ωB97X-D3(BJ) gives gaseous Ru(NH2)(hfac)(CO)2⁺ (doublet, cation of: amidodicarbonyl(hexafluoroacetylacetonato)ruthenium) a R_Ru–N of 1.929 Å, a shortest Ru–O bond length (central atom to ligand) of 2.011 Å, a longest Ru–O distance from the central atom to a ligand of 2.026 Å, a shortest Ru–C bond length (central atom to ligand) of 1.862 Å, a longest Ru–C distance from the central atom to a ligand of 1.941 Å and a θ_C-Ru-C of 88 deg.